Calculated properties

Compound & Case & Method & Remark & Common logarithm of the infinite-dilution permeability in mol m⁻¹ s⁻¹ Pa⁻¹ at T = 25 °C (median of 5 supercells) & Common logarithm of the infinite-dilution permeability in mol m⁻¹ s⁻¹ Pa⁻¹ at T = 200 °C (median of 5 supercells) & Common logarithm of the infinite-dilution permeability in mol m⁻¹ s⁻¹ Pa⁻¹ at T = 400 °C (median of 5 supercells) & Common logarithm of the infinite-dilution permeability in mol m⁻¹ s⁻¹ Pa⁻¹ at T = 900 °C (median of 5 supercells) \\
\hline
a-MgSiO3 & one Ne atom & transition-state theory on r2SCAN on r2SCAN+rVV10 geometries & not checked against measurements; a learned potential made the glass; uncertain by an order of magnitude or more; a real film may be far more permeable; in some cells counted from a lower form of the glass & -43.7 & -32.6 & -27.0 & -21.3 \\